Calculated properties

Formula & Symmetry & Functional & Result \\
\hline
MgZn$_{2}$As$_{2}$O$_{8}$ & P2$_{1}$/c & r2SCAN & wavenumber of the highest-lying longitudinal polar phonon 932 1/cm \\
Sn$_{2}$Ru & I4/mcm & r2SCAN & ω$_{max}$ 229 1/cm; mean phonon frequency 126 1/cm; Debye temperature θ$_{D}$ from the average phonon frequency 242 K; maximum phonon gap width Δω$_{max}$ 0 1/cm; E$_{ZPE}$ 23.5 meV per atom; mass-specific isochoric heat capacity at 298 K 0.214 kJ/(kg K) \\